Q: What does DFT (r2SCAN) give for VTaNbN3 (space group P3m1)?
A: The near-Fermi-level density of states (DOS, window half-width ≈ 0.2 eV) is 0.589 states/eV per atom.

Q: What does optPBE-vdW give for CoW₈ (space group I4/mmm, #139)?
A: The near-Fermi-level density of states (DOS, window half-width ≈ 0.2 eV) is 0.842 states/eV per atom, the spin polarization around the Fermi energy is -3.87 % and the maximum local spin moment is 1.422 μ_B.

Task: estimate the DFT (PBEsol) result for IrCo8 (space group I4/mmm) (at 4 GPa).
Answer: near-Fermi-level density of states (DOS, window half-width ≈ 0.2 eV) 1.311 states/eV per atom, spin polarization around the Fermi energy -42.48 % and maximum local spin moment 1.583 μ_B

Task: estimate the SCAN result for Pt8Al (space group I4/mmm) (-2% uniaxial strain along [001]).
Answer: near-Fermi-level density of states (DOS, window half-width ≈ 0.2 eV) 0.842 states/eV per atom

Task: estimate the GFN1-xTB (tight binding) result for CGe₂Si (space group R3̄m, #166) (at 1 GPa).
Answer: near-Fermi-level density of states (DOS, window half-width ≈ 0.2 eV) 0.509 states/eV per atom

Task: estimate the HISS result for Bi₂Nb₆Ni (space group P6̄2m, #189).
Answer: near-Fermi-level density of states (DOS, window half-width ≈ 0.2 eV) 0.515 states/eV per atom

Task: estimate the hybrid DFT (HSE06) result for AgCo₄Ru₅ (space group P4/mmm, #123) (-1% uniaxial strain along [100]).
Answer: near-Fermi-level density of states (DOS, window half-width ≈ 0.2 eV) 0.425 states/eV per atom, spin polarization around the Fermi energy -7.22 % and maximum local spin moment 2.181 μ_B

Task: estimate the DFT-LDA result for Fe₃Ni (space group Cmmm, #65).
Answer: near-Fermi-level density of states (DOS, window half-width ≈ 0.2 eV) 1.151 states/eV per atom, average Fermi velocity 3.017 10⁵ m/s, spin polarization around the Fermi energy 12.86 %, maximum local spin moment 2.125 μ_B, MAE per atom (> 0 for easy axis) 0.022 meV atom⁻¹ and uniaxial magnetocrystalline anisotropy constant K_u (positive for easy axis) 0.340 MJ/m³

Q: What does DFT-LDA give for UPb (space group I41/amd)?
A: The near-Fermi-level density of states (DOS, window half-width ≈ 0.2 eV) is 2.417 states/eV per atom, the average Fermi velocity is 1.506 10⁵ m/s, the spin polarization around the Fermi energy is 61.81 % and the maximum local spin moment is 2.203 μ_B.

Q: What does DFT (r2SCAN) give for GaB4P5 (space group R3m)?
A: The near-Fermi-level density of states (DOS, window half-width ≈ 0.2 eV) is 0.066 states/eV per atom.

Q: What does DFT (PBEsol) give for Ag₂Ni (space group P3̄m1, #164) (on the lattice of Pt2Ni)?
A: The near-Fermi-level density of states (DOS, window half-width ≈ 0.2 eV) is 0.632 states/eV per atom and the average Fermi velocity is 4.714 10⁵ m/s.

Q: What does mBEEF give for CoRu₃Si₅W (space group P4mm, #99) (+2.4% biaxial strain in the (001) plane)?
A: The near-Fermi-level density of states (DOS, window half-width ≈ 0.2 eV) is 0.467 states/eV per atom.

Q: What does DFT (PBEsol) give for WAg (space group Pm-3m)?
A: The near-Fermi-level density of states (DOS, window half-width ≈ 0.2 eV) is 1.237 states/eV per atom and the average Fermi velocity is 3.859 10⁵ m/s.

Q: What does DFT (PBEsol) give for ζ′-Au₅Sn (-4.5% biaxial strain in the (11-20) plane, other dimensions held)?
A: The near-Fermi-level density of states (DOS, window half-width ≈ 0.2 eV) is 0.258 states/eV per atom and the direction-averaged in-plane stress σ_ip (positive for tension) is -19.07 GPa.

Q: What does DFT (PBEsol) give for Ag₃Co₂Hf₃ (space group P6̄2m, #189)?
A: The near-Fermi-level density of states (DOS, window half-width ≈ 0.2 eV) is 0.663 states/eV per atom.

Task: estimate the SOGGA11 result for Mo₂Ti₃ (space group R3̄m, #166).
Answer: near-Fermi-level density of states (DOS, window half-width ≈ 0.2 eV) 1.273 states/eV per atom

Q: What does MS2 give for B₂TiV (space group Pmc2₁, #26)?
A: The near-Fermi-level density of states (DOS, window half-width ≈ 0.2 eV) is 0.425 states/eV per atom.

Q: What does DFT (r2SCAN) give for Hf₂Ir₃MoTi₂ (space group I4̄m2, #119) (+1% biaxial strain in the (001) plane) (remark: doubtful: the average over energy may be far from the value at the Fermi level itself, and can even change the other way)?
A: The near-Fermi-level density of states (DOS, window half-width ≈ 0.2 eV) is 0.428 states/eV per atom.

Task: estimate the r2SCAN+SOC result for CuGa₄Ir₃La₂ (space group P4̄m2, #115) (-1% biaxial strain in the (110) plane).
Answer: near-Fermi-level density of states (DOS, window half-width ≈ 0.2 eV) 0.673 states/eV per atom

Task: estimate the WC result for Mn₂NNiPt (space group P4/mmm, #123) (at 10 GPa).
Answer: near-Fermi-level density of states (DOS, window half-width ≈ 0.2 eV) 0.811 states/eV per atom, spin polarization around the Fermi energy 8.87 % and maximum local spin moment 3.117 μ_B

Q: What does rMS-RPBEl give for FeZn2Al6 (space group P-62m) (+1% biaxial strain in the (0001) plane, other dimensions held)?
A: The near-Fermi-level density of states (DOS, window half-width ≈ 0.2 eV) is 0.406 states/eV per atom.

Task: estimate the r2SCAN+D4 result for Be₄CsSb₃ (space group P4/mmm, #123) (on the lattice of CsBe4As3).
Answer: near-Fermi-level density of states (DOS, window half-width ≈ 0.2 eV) 0.051 states/eV per atom

Q: What does DFT (r2SCAN) give for BaGa₃Pt₂Sr (space group Cm, #8)?
A: The near-Fermi-level density of states (DOS, window half-width ≈ 0.2 eV) is 0.436 states/eV per atom.

Q: What does N12 give for S₆SnTaTi (space group P3m1, #156)?
A: The near-Fermi-level density of states (DOS, window half-width ≈ 0.2 eV) is 0.320 states/eV per atom.